The etch step (*Si)(*SiH)2SiH + HF(g) + H2O(g) → (*SiH)2SiHF + *SiH + H2O(g) (HF breaking the Si-Si back bond, with H2O as the proton's relay) on H-covered Si(110) with one adatom bound to each topmost Si (lateral cell size: 1.25 nm²) was studied in HSE06-D3(BJ)//r²SCAN+rVV10 with a CCSD(T) cluster correction (remark: not checked against measurements), where its total adsorption energy of the two co-adsorbed reactants (negative for exothermic adsorption) equals -0.58 eV, its net energy change from isolated reactants to isolated products equals -0.56 eV, its relative energy of the adsorbed product state (separated reactants = 0) equals -0.75 eV and its desorption energy of the gas-phase product equals 0.20 eV.

Within ωB97M-V//r²SCAN+rVV10, the reaction O-SiHCl2* + H2O + H2O → O-SiHCl(OH)* + HCl + H2O (co-reactant's ligand exchange; following O-H* + SiHCl3 → O-SiHCl2* + HCl; the grafted Si is bonded to one O of the surface) on OH-terminated α-cristobalite SiO2(101), 4.9 single SiOH/nm² (1.63 nm² simulation cell) (remark: not checked against measurements) is found to have an E_coads of both molecules before reaction, negative = bound of -1.21 eV, an E(separated products) − E(separated reactants) of -0.34 eV, an overall reaction energy at the best site found, separated reactants to separated products of -0.40 eV, an energy change from separated reactants to products still adsorbed on the surface of -1.09 eV and a total desorption energy of the two gaseous products of 0.75 eV.